Simulation summary

formula & space group & case & method & remark & surface energy [J/m²] & observed \\
\hline
AuCdSn8 & C222 & (010) surface, 17.7 Å film & GGA-PBEsol & - & 0.49 & - \\
NaCl-type LaSe & - & (110) surface plane, 17.0 Å film & GGA-PBE & doubtful: it includes the strain energy of another functional's geometry & 0.95 & - \\
orthorhombic PtSi & Pnma & (001) surface, 9.0 Å film & r2SCAN meta-GGA & doubtful: it includes the strain energy of another functional's geometry & 1.61 & - \\
nisbite (NiSb2) & - & (100) surface plane, 13.1 Å film & DFT-LDA & doubtful: it includes the strain energy of another functional's geometry & 1.43 & - \\
Co2GeSi & P21 & (100) surface, 13.5 Å film & GGA-PBEsol & - & 1.76 & - \\
Si3As3N & P63/m, #176 & (0001) surface plane, 9.6 Å film & PBEsol+D3(BJ) & doubtful: it includes the strain energy of another functional's geometry & 0.30 & - \\
TiMo2 intermetallic & Fmmm, #69 & (010) surface plane, 4.6 Å film & PET-OMAD-S (machine-learned potential) & - & 2.46 & - \\
manganese nickel telluride (MnNiTe2) & P-3m1, #164 & (10-10) surface plane, 6.9 Å film & MACE-MPA-0 (machine-learned potential) & - & 0.22 & - \\
MgZr2TiBi2 intermetallic & Immm, #71 & (100) surface plane, 6.3 Å film & DFT-LDA & doubtful: it includes the strain energy of another functional's geometry & 1.25 & - \\
Ni & Fm-3m & (001) surface, 5.3 Å film & MACE-MPA-0 (machine-learned potential) & - & 2.64 & Ni (Fm-3m): mean surface energy 2.3 J/m² \\
Cu3Sn intermetallic & P63/mmc, #194 & (0001) surface plane, 6.4 Å film & r2SCAN meta-GGA & - & 1.06 & - \\
antifluorite Li2S & Fm-3m & (110) surface, 8.1 Å film & LDA (VWN) & doubtful: it includes the strain energy of another functional's geometry & 0.63 & - \\